First-principles data

Within OFR2, PtPdAl [Pnma] is found to have an electronic density of states near the Fermi level (within about 0.4 eV) of 0.339 states/eV per atom. Within BEEF-vdW, K_Li in Cd1 F6 Li1 Rb2 [Fm-3m, No. 225] (substitution level 1/4) is found to have an electronic density of states near the Fermi level (within about 0.4 eV) of 0.693 states/eV per atom.